Calculated properties

Crystal  Space group  Case  Functional  Remark  Formation energy [eV]
ferroelectric LiTaO3  R3c  neutral Li-on-Ta antisite, 40-atom cell, from the pure elements  PET-OMat-S (machine-learned potential)  -  12.4
SrZn13  Fm-3c  neutral Zn vacancy (12-fold site), 28-atom cell, Sr-rich  PET-OMat-S (machine-learned potential)  -  -0.2
theta-Al2O3  -  neutral point defect V(O) (site 3 of 3), 30-atom cell, Al-rich  PBE  doubtful: it includes the strain energy of another functional's geometry  1.6
InGaAlSb3  Imm2, No. 44  neutral point defect Al(i), under +2% of biaxial strain in the (100) plane ({100} on the underlying tetragonal axes), 30-atom cell, from the pure elements  SevenNet-0 (machine-learned potential)  -  1.4